DFT results

scalar-relativistic PBE0 predicts that a single gas-phase pair of neutral Sr and Ag atoms (ΔE = E_pair − ΣE_atom, lowest electronic state identified) (remark: not checked against measurements) has a pair potential V(r) at r = 2.2 Å of 0.799 eV, a pair potential V(r) at r = 2.4 Å of -0.277 eV and a pair potential V(r) at r = 2.6 Å of -0.823 eV.
scalar-relativistic r2SCAN gives an isolated pair of neutral B and Lu atoms (lowest electronic state found, relative to the separate atoms) (remark: not checked against measurements) a pair potential V(r) at r = 1 Å of 38.33 eV, a pair potential V(r) at r = 1.1 Å of 23.08 eV, a pair potential V(r) at r = 1.2 Å of 14.07 eV, a pair potential V(r) at r = 1.3 Å of 8.602 eV, a pair potential V(r) at r = 1.4 Å of 5.150 eV and a pair potential V(r) at r = 1.5 Å of 2.901 eV.